1. NpO2F2 (neptunyl difluoride) [R-3m]: r2SCAN+rVV10 shifted to the HSE06 gap refractive index extrapolated to infinite wavelength 1.69, ε_∞ 2.87, refractive index at a wavelength of 589 nm 1.71, long-wavelength refractive-index anisotropy 0.331, optical birefringence at 589 nm 0.338, Abbe no. 57
2. Li5Se5U [C2/m]: r2SCAN shifted to the HSE06 gap refractive index extrapolated to infinite wavelength 2.46, ε_∞ 6.07, refractive index at a wavelength of 589 nm 3.39, long-wavelength refractive-index anisotropy 0.059, optical birefringence at 589 nm 0.783, direct absorption edge (α = 1 μm⁻¹) 2.01 eV
3. C10H13NO6 [P1]: r2SCAN+rVV10 shifted to the HSE06 gap refractive index extrapolated to infinite wavelength 1.67, ε_∞ 2.80, refractive index at a wavelength of 589 nm 1.70, long-wavelength refractive-index anisotropy 0.177, optical birefringence at 589 nm 0.196, Abbe no. 35
4. CuNiI4 [C2]: r2SCAN+U+rVV10 shifted to the HSE06 gap refractive index extrapolated to infinite wavelength 2.72, ε_∞ 7.41, refractive index at a wavelength of 589 nm 2.42, long-wavelength refractive-index anisotropy 0.305, optical birefringence at 589 nm 0.779, direct absorption edge (α = 1 μm⁻¹) 1.13 eV
5. YMn3Al4O12 [Im-3]: r2SCAN+U shifted to the HSE06 gap refractive index extrapolated to infinite wavelength 2.03, ε_∞ 4.11, refractive index at a wavelength of 589 nm 2.08, Abbe no. 29, direct absorption edge (α = 1 μm⁻¹) 4.49 eV, calculated absorption onset relative to the band gap 0.08 eV
6. Cd7MgTe8 [F-43m]: r2SCAN+rVV10 shifted to the HSE06 gap refractive index extrapolated to infinite wavelength 2.62, ε_∞ 6.86, refractive index at a wavelength of 589 nm 2.95, direct absorption edge (α = 1 μm⁻¹) 1.79 eV, calculated absorption onset relative to the band gap 0.03 eV, direct absorption edge (α = 10 μm⁻¹) 2.91 eV
7. AcBrCl2 [Pm]: r2SCAN+rVV10 shifted to the HSE06 gap refractive index extrapolated to infinite wavelength 1.88, ε_∞ 3.55, refractive index at a wavelength of 589 nm 1.92, long-wavelength refractive-index anisotropy 0.031, optical birefringence at 589 nm 0.033, Abbe no. 39
8. AuCuS4 [P2_1/m]: r2SCAN shifted to the HSE06 gap refractive index extrapolated to infinite wavelength 3.28, ε_∞ 10.8, refractive index at a wavelength of 589 nm 4.42, long-wavelength refractive-index anisotropy 0.684, optical birefringence at 589 nm 1.464, direct absorption edge (α = 1 μm⁻¹) 1.76 eV